Calculated properties

| Crystal | Space group | Case | Functional | Remark | Hole mass (harmonic mean over directions) [m_e] |
|---|---|---|---|---|---|
| strontium hafnium lead oxide Sr$_{2}$HfPbO$_{6}$ | P2$_{1}$/c, no. 14 | - | vdW-DF-C09 | doubtful | 1.206 |
| Hf$_{3}$TiS$_{5}$Se$_{3}$ | Cm, no. 8 | two-dimensional crystal, 2 ML | r2SCAN+D3(BJ) | - | 0.237 |